## ordered Hf0.8Zr0.2S0.4Se1.6 (P-3m1)
PBE+D3(BJ) results
formation energy: -1.41 eV/atom

## LaCu2 (P6/mmm)
SCAN results
remark: doubtful: it includes the strain energy of another functional's geometry
formation energy: -0.24 eV/atom

## ordered PbZr0.5Ti0.5O3 (Amm2)
PBE results
formation energy: -2.39 eV/atom

## ZnHfO3 (R3c)
SCAN results
remark: doubtful: it includes the strain energy of another functional's geometry
formation energy: -2.95 eV/atom

## Pt2GePb (Pmn2_1)
r²SCAN+rVV10 results
remark: doubtful: it includes the strain energy of another functional's geometry
formation energy: -0.34 eV/atom

## TaZr2C3 (P-6m2)
SevenNet-l3i5 (machine-learned potential) results
formation energy: -0.55 eV/atom

## Pb2ZnSe3 (P3m1)
rev-vdW-DF2 results
remark: doubtful: it includes the strain energy of another functional's geometry
formation energy: -0.43 eV/atom

## ZrSi3Ge4 (P3m1)
PBEsol results
formation energy: 0.17 eV/atom

## K2NaNb3O9 (P3m1)
PBE results
formation energy: -2.50 eV/atom

## RuNi3Si4 (Pm)
PBE results
formation energy: -0.54 eV/atom

## FePt2NiSi2 (R-3m)
PBE results
remark: doubtful: it includes the strain energy of another functional's geometry
formation energy: -0.24 eV/atom

## Pd4Ga3Si (R3)
PBE results
formation energy: -0.61 eV/atom

## ordered HgTe0.5S0.5 (R-3m)
PET-OMAD-S (machine-learned potential) results
formation energy: -0.05 eV/atom

## B4N3P (Amm2)
SevenNet-0 (machine-learned potential) results
remark: doubtful: it includes the strain energy of another functional's geometry
formation energy: -0.56 eV/atom

## Si2GeO6 (C222)
PBEsol results
formation energy: -2.43 eV/atom

## LaAlTa2O8 (C2)
r²SCAN results
formation energy: -3.23 eV/atom